Calculated properties

Calculations on the first intermediate in the aqueous cleavage of the Si-O bond of Si(OH)2-O in the ring Si(OH)2O(SiH2O)2 (a cluster model of strained SiO2) by HF with HCl (3 further explicit waters, etchant at 1 mol/L, its parts already together, associative path; at this point: adduct) with ωB97M-V/SMD//B3LYP-D4 yield a WBI(Si–O_leaving) of 0.67, an IAO charge on the central Si atom of 1.94 e, an IAO-derived partial atomic charge on the O being displaced of -1.01 e and a Wiberg bond index of the newly formed Si–F bond of 0.56.

With ωB97M-V/SMD//B3LYP-D4, we obtain for the aqueous-phase first transition state for Si-O bond cleavage of Si(OH)F2-OSi(OH)3, a SiO2 cluster model, by OH⁻ in the presence of N(CH3)4⁺ (3 further explicit waters, etchant at 1 mol/L, its parts already together, associative path; at this point: Si-O forms) a WBI(Si–O_leaving) of 0.75, an IAO charge on the central Si atom of 2.00 e, an IAO-derived partial atomic charge on the O being displaced of -1.03 e and a forming-bond Si–O Wiberg index of 0.27.

With ωB97M-V/SMD//B3LYP-D4, we obtain for the second intermediate in the aqueous cleavage of the Si-O bond of SiF3-OSi(OH)3 (a cluster model of SiO2) by acetic acid (3 further explicit waters, etchant at 1 mol/L, associative path; at this point: adduct) a WBI(Si–O_leaving) of 0.53, an IAO charge on the central Si atom of 1.95 e and an IAO-derived partial atomic charge on the O being displaced of -1.01 e.

Calculations on the second transition state in the aqueous cleavage of the Si-O bond of SiF3-OGa(OH)2(H2O) (a cluster model of a silicate of Ga) by water (3 further explicit waters, in pure water, associative path; at this point: H transfer) with ωB97M-V/SMD//B3LYP-D4 yield a WBI(Si–O_leaving) of 0.65, an IAO charge on the central Si atom of 2.00 e and an IAO-derived partial atomic charge on the O being displaced of -0.93 e.

With ωB97M-V/SMD//B3LYP-D4, we obtain for the third transition state (TS3) in the mechanism by which H3PO4 breaks the Si–O bond of Si(OSiH3)(OH)2-OSiH3 (a cluster representing SiO2) in water (4 further explicit waters, etchant at 1 mol/L, associative path; at this point: Si-O breaks) a WBI(Si–O_leaving) of 0.22, an IAO charge on the central Si atom of 1.90 e and an IAO-derived partial atomic charge on the O being displaced of -0.87 e.

Calculations on the fourth transition state in the aqueous cleavage of the Si-O bond of SiF3-OAl(OH)2(H2O) (a cluster model of a silicate of Al) by HF (3 further explicit waters, etchant at 1 mol/L, associative path; at this point: H transfer) with ωB97M-V/SMD//B3LYP-D4 yield a WBI(Si–O_leaving) of 0.43, an IAO charge on the central Si atom of 1.98 e and an IAO-derived partial atomic charge on the O being displaced of -0.85 e.

With ωB97M-V/SMD//B3LYP-D4, we obtain for the fourth intermediate in the aqueous cleavage of the Si-O bond of Si(OSiH3)F2-OSiH3 (a cluster model of SiO2) by acid hydrolysis with H3O⁺ (1 further explicit water, etchant at 1 mol/L, associative path; at this point: adduct) a WBI(Si–O_leaving) of 0.70, an IAO charge on the central Si atom of 2.01 e and an IAO-derived partial atomic charge on the O being displaced of -1.01 e.

With ωB97M-V/SMD//B3LYP-D4, we obtain for the first transition state in the aqueous cleavage of the Si-O bond of SiF3-OSiH3 (a cluster model of SiO2) by water (no further explicit waters, etchant at 1 mol/L, associative path; at this point: Si-O forms) a WBI(Si–O_leaving) of 0.77, an IAO charge on the central Si atom of 2.09 e, an IAO-derived partial atomic charge on the O being displaced of -1.02 e and a forming-bond Si–O Wiberg index of 0.20.

Calculations on the first intermediate in the cleavage of the Si–O bond of the SiO2 cluster model Si(OH)F2-OSiH3 by HF in aqueous solution (no further explicit waters, etchant at 1 mol/L, associative path; at this point: adduct) with ωB97M-V/SMD//B3LYP-D4 yield a WBI(Si–O_leaving) of 0.76, an IAO charge on the central Si atom of 2.07 e and an IAO-derived partial atomic charge on the O being displaced of -1.02 e.

Calculations on intermediate 3 for the H2F3⁻-mediated scission of the Si–O bond in Si(OH)F2–OSi(OH)3 (model cluster for SiO2) in water (3 further explicit waters, etchant at 1 mol/L, associative path; at this point: adduct) with ωB97M-V/SMD//B3LYP-D4 yield a WBI(Si–O_leaving) of 0.57, an IAO charge on the central Si atom of 1.98 e and an IAO-derived partial atomic charge on the O being displaced of -1.05 e.

With ωB97M-V/SMD//B3LYP-D4, we obtain for the Si-O acid-hydrolysis TS2 of the SiO2 cluster model Si(OH)2F-OSi(OH)3 with H3O⁺ in water (1 further explicit water, etchant at 1 mol/L, associative path; at this point: H transfer) a WBI(Si–O_leaving) of 0.49, an IAO charge on the central Si atom of 1.95 e and an IAO-derived partial atomic charge on the O being displaced of -0.92 e.

With ωB97M-V/SMD//B3LYP-D4, we obtain for the first intermediate in the aqueous cleavage of the Si-O bond of SiF3-OZr(OH)3 (a cluster model of a silicate of Zr) by water (3 further explicit waters, in pure water, associative path; at this point: adduct) a WBI(Si–O_leaving) of 0.74, an IAO charge on the central Si atom of 1.98 e and an IAO-derived partial atomic charge on the O being displaced of -0.92 e.

Calculations on the second intermediate in the aqueous cleavage of the Si-O bond of Si(CH2OH)(OH)2-OSiH3 (a cluster model of a low-k film or a silane's monolayer) by HF (3 further explicit waters, etchant at 1 mol/L, associative path; at this point: adduct) with ωB97M-V/SMD//B3LYP-D4 yield a WBI(Si–O_leaving) of 0.35, an IAO charge on the central Si atom of 1.81 e, an IAO-derived partial atomic charge on the O being displaced of -0.85 e and a Wiberg bond index of the newly formed Si–F bond of 0.50.

With ωB97M-V/SMD//B3LYP-D4, we obtain for the Si(CH3)(OH)2-OSiH3 cluster (model of a low-k organosilicate) at the intermediate of aqueous Si-O bond cleavage by the HF2⁻ anion (1 further explicit water, etchant at 1 mol/L, associative path; at this point: adduct) a WBI(Si–O_leaving) of 0.45, an IAO charge on the central Si atom of 1.82 e, an IAO-derived partial atomic charge on the O being displaced of -0.97 e and a Wiberg bond index of the newly formed Si–F bond of 0.47.

With ωB97M-V/SMD//B3LYP-D4, we obtain for TS2 for cleavage of the Si–O bond of the SiO2 model cluster Si(OH)F2-OSiH3 by H3PO4 in water (2 further explicit waters, etchant at 1 mol/L, associative path; at this point: H transfer) a WBI(Si–O_leaving) of 0.46, an IAO charge on the central Si atom of 1.98 e and an IAO-derived partial atomic charge on the O being displaced of -0.91 e.

Calculations on the intermediate in the aqueous cleavage of the Si-O bond of Si(OH)2-O in the ring Si(OH)2O(SiH2O) (a cluster model of strained SiO2) by HF with H3PO4 (3 further explicit waters, etchant at 1 mol/L, its parts already together, associative path; at this point: adduct) with ωB97M-V/SMD//B3LYP-D4 yield a WBI(Si–O_leaving) of 0.41, an IAO charge on the central Si atom of 1.91 e, an IAO-derived partial atomic charge on the O being displaced of -1.01 e and a Wiberg bond index of the newly formed Si–F bond of 0.54.